r²SCAN run on WMo2B2 in Cmmm, orthorhombic finished: density = 11.55 g/cm3, energy relative to competing phases = 52 meV atom⁻¹, cohesive energy = 6.69 eV per atom, N(E_F) = 0.45 per eV per atom
r2SCAN+D4 run on YCl3 in P63/m, hexagonal finished: density = 3.41 g/cm3 [measured: YCl3 (C2/m): density 2.67 g/cm³]
r²SCAN run on MnAu2 in I4/mmm, tetragonal finished: density = 14.84 g/cm3, energy relative to competing phases = -13 meV atom⁻¹, cohesive energy = 3.66 eV per atom, N(E_F) = 0.32 per eV per atom [measured: density 15.33 g/cm³ (body-centred tetragonal, powder, Debye-Scherrer X-ray diffraction)]
r2SCAN+rVV10 run on YIn3Cl6 in P21/c, monoclinic finished: density = 3.60 g/cm3, energy relative to competing phases = 35 meV atom⁻¹, cohesive energy = 3.68 eV per atom